First-principles data

| crystal | space group | case | theory | remark | result |
|---|---|---|---|---|---|
| monoclinic As2Se3 | P21/c | Sn on Se's site, on the 4e site with 2 As neighbours at a mean 2.41 Å, in the growth that favours it most, with chemical potentials relative to the elements of -0.87 eV for Sn and -0.23 eV for Se | r2SCAN+rVV10 with HSE06 band edges | not checked against measurements | energy of formation for net charge +2 with the electron chemical potential at the VBM 0.37 eV; energy of formation for net charge +1 with the electron chemical potential at the VBM 1.10 eV; energy of formation for net charge 0 with the electron chemical potential at the VBM 1.85 eV; energy of formation for net charge -1 with the electron chemical potential at the VBM 3.42 eV; energy of formation for net charge -2 with the electron chemical potential at the VBM 5.16 eV; formation energy ΔEf with the Fermi level at the center of the bandgap 1.85 eV |
| ZrO2 | P42/nmc | interstitial Cr, with the pure elements as reservoirs | HSE06 hybrid DFT | a lower state may be missing; an unsure finite-size correction; a hybrid suits this metal reservoir poorly; not checked against measurements | energy of formation for net charge +5 with the electron chemical potential at the VBM -11.50 eV |